AcLaTl2S4 (space group P2/m) by LAK (remark: doubtful: it includes the strain energy of another functional's geometry) → formation energy -1.84 eV per atom